First-principles data

According to r²SCAN-D4//ωB97X-D3(BJ), the gas-phase dissociative ionization e⁻ + ReO2(NMe2) → ReO2 + NMe2⁺ + 2 e⁻ (remark: not checked against measurements; a ground state's spin is unsure; the ion is taken intact, though it has a lower isomer) has a reaction threshold energy from thermochemistry at 0 K of 12.95 eV.

According to ωB97M-V//ωB97X-D3(BJ), the WO$_2$H⁻ + H dissociation channel of electron attachment to an isolated WO$_2$H$_2$ molecule (remark: not checked against measurements; a ground state's spin is unsure; spin-contaminated) has a reaction threshold energy from thermochemistry at 0 K of 1.24 eV.

According to PW6B95-D3(BJ)//ωB97X-D3(BJ), the product complex of the gas-phase protolysis WH2Cp2 + N2H4 → WH2(NH2NH)Cp + CpH (singlet) (remark: not checked against measurements) has an enthalpy minus the summed enthalpies of the isolated reactants, all at 298 K of 72.3 kJ mol⁻¹.

According to B2GP-PLYP-D3(BJ)//ωB97X-D3(BJ), the gas-phase dissociative ionization e⁻ + ZrF4(thf) → ZrF4 + THF⁺ + 2 e⁻ (thf: tetrahydrofuran) (remark: not checked against measurements) has a reaction threshold energy from thermochemistry at 0 K of 10.39 eV.

At the r²SCAN+rVV10 on rescaled r²SCAN geometries level, interstitial O in Ni3Al [Pm-3m] (under 1 bar of O2, if no compound forms) (remark: not checked against measurements; run without spin, though r2SCAN would give the crystal moments; beyond the dilute limit, so only a formal value) shows a base-10 logarithm of the solid solubility of oxygen at 100 °C in atoms per matrix atom of 1.7 and a base-10 logarithm of the solid solubility of oxygen at 400 °C in atoms per matrix atom of -1.2.

According to RPBE//r²SCAN+rVV10, the reaction TiCl4 → TiCl2* + Cl* + Cl* (in which further bonds part too) on bare Mo(110) (1.12 nm² cell) (remark: r2SCAN+rVV10 missed its lab check on barriers; a higher saddle may lie on the way; an unconfirmed saddle; the saddle may be that of another motion) has a saddle-point energy relative to the isolated reactants of -1.88 eV and a largest on-path barrier, referenced to a local minimum along the path of 0.01 eV.

According to r²SCAN-D4//ωB97X-D3(BJ), the gas-phase ion-pair formation e⁻ + AlCl(OH2) → AlCl⁻ + H2O⁺ + e⁻ (remark: not checked against measurements) has a reaction threshold energy from thermochemistry at 0 K of 12.37 eV.

At the PBEsol ΔSCF on r²SCAN+rVV10 geometries level, a surface In atom (bonded to 3 P, and to F of the adsorbate; 0.3 Å below the adsorbate-free surface's top heavy atom) beside reacted XeF2 (split into Xe (with no bond to the surface), F (on P) and F (on In)) on clean InP(110) (coverage 0.68 per nm²) (remark: its lab check passed, but had no case like this; its calibration, in a metal, may not carry over; other products may be lower) shows an In 3d5/2 core-level binding energy (CLBE, from the surface's pre-adsorption vacuum level, aligned to one measured peak) of 448.94 eV.